bare Ru(0001) surface, reaction Hf(NMe2)4 → Hf(NMe2)3* + NMe2* (Hf(NMe2)4 = tetrakis(dimethylamido)hafnium) at a full inhibitor layer of CF3COOH (bound by CF3COOH → C2O2F3* + ½ H2; 6.3 per nm²), less one molecule per cell,, 1.57 nm² surface unit cell; r2SCAN+rVV10 (remark: not checked against measurements; the inhibitors move aside, over an unknown barrier); transition-state energy (relative to the separated reactants): 0.80 eV; shift of the transition-state energy by the inhibitor (inhibited less uninhibited surface, each at its best site): 4.00 eV; reaction energy (from the separated reactants to the adsorbed products): -0.94 eV